Calculations on an AuPb₃ contact to 3C-SiC (110) with r²SCAN with HSE06 band edges (remark: this method failed its lab check) yield an electron barrier height of 0.61 eV and a hole barrier height of 1.61 eV.
Calculations on a film of a-Ti₀.₉Ba₀.₁O₁.₉ on gallium nitride with r²SCAN with hybrid band edges (remark: a learned potential made the glass; this method failed a lab check: barrier for electrons) yield a CBM of Ti₀.₉Ba₀.₁O₁.₉ relative to GaN of 0.873 eV.
With r²SCAN with HSE06 band edges, we obtain for a Ru₂Si contact to diamond (110) (remark: this method failed its lab check) an electron barrier height of 4.59 eV and a hole barrier height of 0.71 eV.
Calculations on a platinum monobismuthide contact to zinc telluride (001) with r²SCAN with HSE06 band edges (remark: this method failed its lab check) yield an electron barrier height of 1.35 eV and a hole barrier height of 0.61 eV.